Computed values

| compound | symmetry | case | functional | result | experiment |
|---|---|---|---|---|---|
| zinc-blende SiC | - | - | DFT (PBEsol) | longitudinal sound velocity vl (polycrystalline) 12.11 km s⁻¹; speed of sound (shear waves, polycrystal) 7.608 km s⁻¹; Debye temperature ΘD from the average sound velocity 1143 K | longitudinal speed of sound 11.2 km/s (cubic), Debye temperature 1200 K (3C); SiC (phase not stated): transverse speed of sound 7.57 km/s (typical polycrystalline ceramic, density 3.16 g/cm3) |
| cubic CsAlO2 | No. 227 | - | DFT (PBEsol) | formation energy from the elements -2.61 eV atom⁻¹ | - |
| AuBi3 | P4/mmm | at 2 GPa | PBE+D3(BJ) | D(E) averaged from about 0.2 eV below to about 0.2 eV above EF 0.456 states/eV per atom; average Fermi velocity 11.06 10⁵ m/s | - |
| tetragonal NiCu | No. 129 | - | EAM (force field) | volume per atom 11.4 Å3/atom | - |